monoclinic HfO₂ (P2₁/c, No. 14), Rh_Hf center, ground-state configuration in each charge state by HSE06 (remark: not checked against measurements) → relaxation volume (charge 0) -1.9 Å³
InGaZnO₄ (P2/m, No. 10), (Li_Zn + Li_Zn) complex, cations ordered, energetically most favourable configuration at each charge by r2SCAN (remark: not checked against measurements) → relaxation volume (charge -1, Fermi level at the valence band top) -4.7 Å³, relaxation volume (charge -1, Fermi level at the conduction band bottom) -7.9 Å³